[r2SCAN (CP2K, relaxed, arrangements: 3, test path: True)] S hopping along O-Si⁴⁺-S(for O) in amorphous SiO2, model E (around 31: Si-O-Si 120° and 120°): migration barrier = 1.27 eV
[r2SCAN (VASP, on a learned potential's structure, mesh: 2)] O hopping along Si⁰-Si¹⁺-O at a Si(111)/SiO2 interface, model E (entry 21: Si-Si 2.38 Å, Si-O-Si 127°) at -1.5% strain: migration barrier = 5.25 eV
[HSE06 (VASP, on relaxed structures, test path: True)] P hopping along Si³⁺-O-Si⁴⁺ at a Si(110)/SiO2 interface, model A (across 19: Si-O-Si 143°) at +3.6% strain: migration barrier = 0.91 eV
[HSE06] Si¹⁺–O–Si⁴⁺ hop of germanium in model A of the interface between (110) silicon and SiO2 (crossing path 8, Si–O–Si bond angle of 135°) subjected to -0.1% strain: migration barrier = 1.32 eV
[HSE06 (VASP, on relaxed structures, cutoff ev: 600, fock grid: Normal, force limit: 0.015)] Si diffusion via the O–Si⁴⁺–O path at the +0.7%-strained SiO2/Si(001) interface (model A, hop around site 8, ∠Si–O–Si = 134° and 125°): migration barrier = 0.63 eV
[r2SCAN (VASP, relaxed, arrangements: 3, test path: True)] Ge diffusion hop via O-C-O, with C occupying the Si⁴⁺ site, at a +4.0%-strained SiO2/Si(110) interface (model A, around site 12, ∠Si-O-Si = 131° and 129°): migration barrier = 2.27 eV
[HSE06 (VASP, on relaxed structures, arrangements: 3, test path: True)] fluorine jump across the O–Si(IV)–O unit at site 33 (Si–O–Si angles of 121° and 164°) in model E of amorphous SiO2 with total charge -1: migration barrier = 2.37 eV
[HSE06 (VASP, on relaxed structures, arrangements: 3, test path: True)] B jump across Si(II)-O-Si(IV) bridge no. 29 (bond angle 160°) in model B of the SiO2/Si(001) interface: migration barrier = 0 eV